Simulation summary

When the aqueous cleavage of the Hf-O bond of Hf(OH)3-OAl(OH)2(H2O) (a cluster model of doped or mixed HfO2) by HF with H3O⁺ (3 further explicit waters, etchant at 1 mol/L, its parts already together, a path on which the metal first binds the new group) is calculated with ωB97M-V/SMD//B3LYP-D4 (remark: this method missed its lab check; includes the metal's uptake of water; the metal may hold too few waters; forms with a further bridge, which can be much lower, were left out), the electronic energy of the reactant complex relative to the separated reactants is -189.5 kJ/mol, the electronic energy of the first transition state relative to the separated reactants (Hf-F forms) is -162.3 kJ/mol, the electronic energy of the intermediate relative to the separated reactants (with the bond whole and a new group other than water on the metal) is -235.6 kJ/mol, the electronic energy of the second transition state relative to the separated reactants (Hf-O breaks) is -204.3 kJ/mol and the electronic energy of the product complex relative to the separated reactants is -223.0 kJ/mol.
We ran ωB97M-V/SMD//B3LYP-D4 on the wet chemical oxidation of the Ga-Sb bond in GaSb (cluster model GaCl2(H2O)-SbH2) by aqueous Br2 (3 further explicit waters, etchant at 1 mol/L, multistep oxidation) (remark: this method missed its lab check; includes the metal's uptake of water; the metal may hold too few waters) and found that its electronic energy of the reactant complex relative to the separated reactants is -32.4 kJ/mol, its electronic energy of the first intermediate relative to the separated reactants (with the bond whole and no new group other than water on the metal after the oxidant has split) is -214.6 kJ/mol, its electronic energy of the second intermediate relative to the separated reactants (with the bond whole and no new group other than water on the metal after the oxidant has split) is -250.6 kJ/mol, its electronic energy of the third transition state relative to the separated reactants (Ga-Sb breaks) is -253.1 kJ/mol and its electronic energy of the product complex relative to the separated reactants is -315.2 kJ/mol.
When the breaking of the Ge-Si bond in a cluster model of SiGe, GeHF2-SiH3, on reaction with HF in the aqueous phase (3 further explicit waters, etchant at 1 mol/L, direct path with no adduct) is calculated with ωB97M-V/SMD//B3LYP-D4 (remark: this method missed its lab check), the electronic energy of the reactant complex relative to the separated reactants is -28.0 kJ/mol, the electronic energy of the transition state relative to the separated reactants (Ge-F forms, Ge-Si breaks and 3 H transfers) is 142.3 kJ/mol and the electronic energy of the product complex relative to the separated reactants is -51.3 kJ/mol.
When the aqueous cleavage of the Si-C bond of SiF3-CH3 (a cluster model of a low-k organosilicate) by F⁻ (1 further explicit water, etchant at 1 mol/L, associative path) is calculated with ωB97M-V/SMD//B3LYP-D4 (remark: this method missed its lab check; with so few waters the separated reactants lie too high, so the etchant seems too reactive), the electronic energy of the reactant complex relative to the separated reactants is -8.6 kJ/mol, the electronic energy of the first intermediate relative to the separated reactants (adduct) is -88.5 kJ/mol, the electronic energy of the second intermediate relative to the separated reactants (adduct) is -63.1 kJ/mol, the electronic energy of the third transition state relative to the separated reactants (Si-C breaks and H transfer) is 37.0 kJ/mol and the electronic energy of the product complex relative to the separated reactants is -186.6 kJ/mol.
We ran ωB97M-V/SMD//B3LYP-D4 on Si–N bond scission in aqueous Si(CH2SiH3)(OH)2-NHSiH3, a molecular model of SiCN, by H2O with the aid of H3PO4 (3 further explicit waters, etchant at 1 mol/L, associative path) (remark: this method missed its lab check) and found that its electronic energy of the reactant complex relative to the separated reactants is -45.6 kJ/mol, its electronic energy of the first transition state relative to the separated reactants (Si-O forms) is -33.9 kJ/mol, its electronic energy of the first intermediate relative to the separated reactants (adduct) is -49.0 kJ/mol, its electronic energy of the second transition state relative to the separated reactants (H transfer) is -47.2 kJ/mol, its electronic energy of the second intermediate relative to the separated reactants (adduct) is -49.6 kJ/mol and its electronic energy of the third transition state relative to the separated reactants (Si-N breaks) is -46.5 kJ/mol.
When Si-Si bond breaking by H2O with the aid of F⁻(aq) for silicon modeled as a SiH(SiH3)2-SiH3 cluster (3 further explicit waters, etchant at 1 mol/L, associative path) is calculated with ωB97M-V/SMD//B3LYP-D4 (remark: this method missed its lab check), the electronic energy of the reactant complex relative to the separated reactants is -23.7 kJ/mol, the electronic energy of the first transition state relative to the separated reactants (Si-O forms and 2 H transfers) is 52.6 kJ/mol, the electronic energy of the first intermediate relative to the separated reactants (adduct) is 42.3 kJ/mol, the electronic energy of the second transition state relative to the separated reactants (Si-Si breaks) is 68.2 kJ/mol, the electronic energy of the second intermediate relative to the separated reactants (with the bond broken and a new group on the center) is 62.9 kJ/mol and the electronic energy of the third transition state relative to the separated reactants (3 H transfers) is 67.1 kJ/mol.
We ran ωB97M-V/SMD//B3LYP-D4 on the Si–H hydrolysis step for SiH(SiH3)2-H in water, facilitated by HF (silicon cluster model) (3 further explicit waters, etchant at 1 mol/L, associative path) (remark: this method missed its lab check) and found that its electronic energy of the reactant complex relative to the separated reactants is -20.9 kJ/mol, its electronic energy of the first transition state relative to the separated reactants (Si-O forms and H transfer) is 85.0 kJ/mol, its electronic energy of the intermediate relative to the separated reactants (adduct) is 80.9 kJ/mol, its electronic energy of the second transition state relative to the separated reactants (Si-H breaks and H transfer) is 84.9 kJ/mol and its electronic energy of the product complex relative to the separated reactants is -50.6 kJ/mol.
We ran ωB97M-V/SMD//B3LYP-D4 on the aqueous cleavage of the Si-C bond of Si(OH)3-C≡CH (a cluster model of a low-k film, as made or after a plasma) by water (3 further explicit waters, in pure water, associative path) (remark: this method missed its lab check) and found that its electronic energy of the reactant complex relative to the separated reactants is -39.4 kJ/mol, its electronic energy of the first transition state relative to the separated reactants (Si-O forms and 2 H transfers) is 28.9 kJ/mol, its electronic energy of the intermediate relative to the separated reactants (adduct) is 10.5 kJ/mol, its electronic energy of the second transition state relative to the separated reactants (Si-C breaks and 2 H transfers) is 45.0 kJ/mol and its electronic energy of the product complex relative to the separated reactants is -92.6 kJ/mol.
We ran ωB97M-V/SMD//B3LYP-D4 on the aqueous cleavage of the B-N bond of B(OH)2-NHB(NH2)2 (a cluster model of boron nitride) by F⁻ (3 further explicit waters, etchant at 1 mol/L, associative path) (remark: this method missed its lab check) and found that its electronic energy of the reactant complex relative to the separated reactants is -47.2 kJ/mol, its electronic energy of the first transition state relative to the separated reactants (B-F forms) is -14.5 kJ/mol, its electronic energy of the first intermediate relative to the separated reactants (adduct) is -27.2 kJ/mol, its electronic energy of the second transition state relative to the separated reactants (H transfer) is 4.0 kJ/mol, its electronic energy of the second intermediate relative to the separated reactants (adduct) is -8.1 kJ/mol and its electronic energy of the third transition state relative to the separated reactants (H transfer) is 4.5 kJ/mol.
We ran ωB97M-V/SMD//B3LYP-D4 on the aqueous cleavage of the Si-C bond of Si(OH)3-C2H5 (a cluster model of a low-k film, as made or after a plasma) by F⁻ (3 further explicit waters, etchant at 1 mol/L, associative path) (remark: this method missed its lab check) and found that its electronic energy of the reactant complex relative to the separated reactants is -60.9 kJ/mol, its electronic energy of the first transition state relative to the separated reactants (Si-F forms) is -15.8 kJ/mol, its electronic energy of the intermediate relative to the separated reactants (adduct) is -30.0 kJ/mol, its electronic energy of the second transition state relative to the separated reactants (Si-C breaks and H transfer) is 105.3 kJ/mol and its electronic energy of the product complex relative to the separated reactants is -131.1 kJ/mol.
When the aqueous cleavage of the Ge-H bond of GeH(GeH3)(OH)-H (a cluster model of germanium) by HF (3 further explicit waters, etchant at 1 mol/L, direct path with no adduct) is calculated with ωB97M-V/SMD//B3LYP-D4 (remark: this method missed its lab check), the electronic energy of the reactant complex relative to the separated reactants is -33.0 kJ/mol, the electronic energy of the transition state relative to the separated reactants (Ge-F forms, Ge-H breaks and 4 H transfers) is 82.6 kJ/mol and the electronic energy of the product complex relative to the separated reactants is -41.4 kJ/mol.
When the aqueous-phase reaction of OH⁻ with Si(OH)2F-SiH3 (Si cluster model) that breaks the Si-Si bond (3 further explicit waters, etchant at 1 mol/L, associative path) is calculated with ωB97M-V/SMD//B3LYP-D4 (remark: this method missed its lab check), the electronic energy of the reactant complex relative to the separated reactants is -101.6 kJ/mol, the electronic energy of the first transition state relative to the separated reactants (Si-O forms) is -52.2 kJ/mol, the electronic energy of the first intermediate relative to the separated reactants (adduct) is -102.5 kJ/mol, the electronic energy of the second transition state relative to the separated reactants (Si-Si breaks) is -71.0 kJ/mol, the electronic energy of the second intermediate relative to the separated reactants (with the bond broken and a new group on the center) is -92.3 kJ/mol and the electronic energy of the third transition state relative to the separated reactants (H transfer) is -81.8 kJ/mol.
We ran ωB97M-V/SMD//B3LYP-D4 on the aqueous cleavage of the Si-O bond of Si(OSiH3)(OH)2-OSiH3 (a cluster model of SiO2) by water (helped by F⁻) (3 further explicit waters, etchant at 1 mol/L, associative path) (remark: this method missed its lab check) and found that its electronic energy of the reactant complex relative to the separated reactants is -60.9 kJ/mol, its electronic energy of the first transition state relative to the separated reactants (Si-O forms) is -23.7 kJ/mol, its electronic energy of the first intermediate relative to the separated reactants (adduct) is -29.6 kJ/mol, its electronic energy of the second transition state relative to the separated reactants (H transfer) is -11.8 kJ/mol, its electronic energy of the second intermediate relative to the separated reactants (adduct) is -17.7 kJ/mol and its electronic energy of the third transition state relative to the separated reactants (H transfer) is -4.7 kJ/mol.
We ran ωB97M-V/SMD//B3LYP-D4 on the aqueous cleavage of the Si-O bond of Si(OSiH3)3-OH (a cluster model of SiO2) by H2PO4⁻ (3 further explicit waters, etchant at 1 mol/L, associative path) (remark: this method missed its lab check) and found that its electronic energy of the reactant complex relative to the separated reactants is -50.8 kJ/mol, its electronic energy of the first transition state relative to the separated reactants (Si-O forms) is -29.8 kJ/mol, its electronic energy of the intermediate relative to the separated reactants (adduct) is -45.5 kJ/mol, its electronic energy of the second transition state relative to the separated reactants (Si-O breaks and H transfer) is -11.6 kJ/mol and its electronic energy of the product complex relative to the separated reactants is -51.3 kJ/mol.
We ran ωB97M-V/SMD//B3LYP-D4 on Si-N bond scission by aqueous HF in Si(NHSiH3)(OH)2-NHSiH3 (a model cluster for Si3N4) (3 further explicit waters, etchant at 1 mol/L, associative path) (remark: this method missed its lab check) and found that its electronic energy of the reactant complex relative to the separated reactants is -30.9 kJ/mol, its electronic energy of the first transition state relative to the separated reactants (Si-F forms) is -15.3 kJ/mol, its electronic energy of the first intermediate relative to the separated reactants (adduct) is -82.7 kJ/mol, its electronic energy of the second intermediate relative to the separated reactants (adduct) is -83.3 kJ/mol, its electronic energy of the second transition state relative to the separated reactants (Si-N breaks) is -66.9 kJ/mol and its electronic energy of the product complex relative to the separated reactants is -87.2 kJ/mol.
When the aqueous cleavage of the Si-Br bond of SiH3-Br by HF (3 further explicit waters, etchant at 1 mol/L, associative path) is calculated with ωB97M-V/SMD//B3LYP-D4 (remark: this method missed its lab check), the electronic energy of the reactant complex relative to the separated reactants is -16.7 kJ/mol, the electronic energy of the first transition state relative to the separated reactants (Si-F forms and 2 H transfers) is -15.6 kJ/mol, the electronic energy of the intermediate relative to the separated reactants (adduct) is -52.5 kJ/mol and the electronic energy of the product complex relative to the separated reactants is -74.3 kJ/mol.